Simulation summary

Task: estimate the r2SCAN+D3(BJ)-ATM result for the (11-20) surface plane of Lu-Th-Al compound LuThAl<sub>6</sub> (space group No. 187) (12.6 Å thin film).
Answer: surface energy 1.56 J/m2

Q: What does DFT-PBE give for a substitutional Ti impurity at the vanadium site in niobium vanadium tungsten silicide NbV<sub>2</sub>WSi<sub>8</sub> (space group No. 47) (site fraction 1/4)?
A: The lattice constant a is 3.208 Å, the lattice constant b is 6.437 Å, the lattice constant c is 7.970 Å, the mean distance from the doped site to its 10 nearest neighbours is 2.634 Å and the change in volume per atom is 1.274 %.

Q: What does DFT (r2SCAN) give for a neutral vacancy on the Si sublattice (site 1 of 2) in ordered Ge<sub>0.25</sub>Si<sub>0.75</sub>O<sub>2</sub> (space group No. 71) (48-atom host supercell, chemical potentials taken from the elemental phases)?
A: The defect formation energy is 15.42 eV.

Task: estimate the DFT-PBE result for the (10-10) surface plane of 4H-SiC (space group No. 186) (10.7 Å film with H-terminated surfaces).
Answer: ionization energy 4.98 eV

Q: What does PET-OMat-S (machine-learned potential) give for CoAg2Sn2 (space group P-6m2)?
A: The volume is 19.3 Å³/atom.

Q: What does DFT-PBE give for the (11-20) surface plane of hafnium molybdenum nitride HfMoN<sub>2</sub> (space group No. 187) (5.4 Å thin film)?
A: The work function is 3.41 eV.

Q: What does PBEsol+U give for Bi substituting for Mn in rutile MnF2 (space group P42/mnm) (1 in 8)?
A: The largest spin moment on one atom is 4.691 μB.

Q: What does DFT-PBEsol give for ordered Zr<sub>0.75</sub>Ti<sub>0.25</sub>O<sub>2</sub> (space group No. 121)?
A: The density is 5.699 g/cm³, the mean distance to the nearest neighbour is 1.979 Å, the lattice constant a is 5.022 Å, the lattice constant c is 10.39 Å, the mean distance from Zr to its 4 nearest neighbours is 2.097 Å and the mean distance from Ti to its 4 nearest neighbours is 1.852 Å.